We ran PBE on Sn in P63/mmc and found that its a is 4.701 Å, its c-axis lattice parameter is 15.37 Å, its calculated density is 5.362 g/cc, its avg. NN distance r$_{NN}$ is 2.875 Å and its minimum distance from Sn to any other atom is 2.873 Å. Measurements on Sn (white tin, I41/amd) find a density of 7.28 g/cm³ (293 K).
We ran LDA on cubic AgRbF$_{3}$ in Pm$\bar{3}$m, No. 221 (starting from the Pm-3m structure) and found that its a is 4.257 Å, its calculated density is 5.389 g/cc, its avg. NN distance r$_{NN}$ is 2.305 Å and its minimum distance from Ag to any other atom is 2.128 Å.